r2SCAN+rVV10 gives NH2 on the fully C–H terminated 4H-SiC(000-1) surface (molecularly adsorbed at 1.02 per nm²) (remark: at best metastable, as a reacted form is lower in r2SCAN+rVV10; a bond of the surface opens) a shortest N_ads–Si_surf bond distance of 1.76 angstrom and a largest change in nitrogen-hydrogen bond length on adsorption of -0.013 angstrom.
rev-vdW-DF2 gives atomic N on Si-terminated tetragonal WSi2(112) with 12.1 N per nm² preadsorbed (1.24 nm² surface supercell) (remark: the surface itself rearranges; the layer rearranges into a higher form than its reference, and a lower one may exist; the layer has a lower arrangement that the search missed; may include a further rebuilding of the surface) a smallest bond length between N of the adsorbate and Si of the surface of 1.70 angstrom and a smallest bond length between N of the adsorbate and W of the surface of 2.25 angstrom.